Simulation summary

As substituting for Ge at the PdGe(001)/Ge(111) interface, 1.2×10¹⁴ cm⁻²
functional: hybrid DFT (HSE06)
remark: a coarse k-mesh; an idealized interface; the same calculation in r2SCAN failed its lab check
shift of the electron barrier (doped less clean): 0.11 eV

interface between amorphous Y0.9Er0.1O1.5 and 4H-SiC
functional: r2SCAN with hybrid band edges
remark: a learned potential made the glass; this method failed a lab check: barrier for electrons; 4f levels left out
electron barrier: -0.23 eV